{"formula": "Si(CH3)3(OC(CH3)(CHC(CH3)(O)))(ads) on Co(0001)", "xc": "rev-vdW-DF2", "shortest interfacial C–Co bond, adsorbate C to surface Co [Å]": 1.97, "shortest interfacial O–Co bond, adsorbate O to surface Co [Å]": 2.02, "maximum C–C bond distance in the adsorbate [Å]": 1.51, "longest C–O bond in the adsorbed species [Å]": 1.43, "intramolecular O–Si bond length of the adsorbed species [Å]": 1.72, "longest Si–C bond in the adsorbed species [Å]": 1.87}